WReTe4 (space group P-6m2), at 6 GPa / rev-vdW-DF2 / density of states within about 0.2 eV of the Fermi level: 0.612 states/eV per atom
ordered Zr0.5Ti0.5Si0.5Ge0.5 (space group Pm) / DFT (PBE) / density of states within about 0.2 eV of the Fermi level: 0.279 states/eV per atom